We ran SevenNet-0 (machine-learned potential) on Ca2MnFeSi2 (space group P-4m2) (+4.5% shear strain between [001] and [100]) and found that its E(ε) − E(0) is 3.785 meV atom⁻¹ and its shearing stress (τ) is 1.370 GPa.

We ran PBE0 on ZnV2O6 (zinc metavanadate) (space group C2, #5) (+2.25% biaxial strain in the (001) plane) (remark: doubtful: it includes the strain energy of another functional's geometry) and found that its E(ε) − E(0) is 0.482 meV atom⁻¹.

When InGaAsSb (space group R3m, #160) (+1.5% uniaxial strain along [11-20], other dimensions held) is calculated with LDA, the E(ε) − E(0) is 1.831 meV atom⁻¹ and the axial stress under uniaxial loading (tensile positive) is 1.452 GPa.

We ran EAM (force field) on Ta2MoCo9 (space group R-3m, #166) (+1.6% uniaxial strain along [0001]) and found that its E(ε) − E(0) is 2.420 meV atom⁻¹ and its axial stress under uniaxial loading (tensile positive) is 3.987 GPa.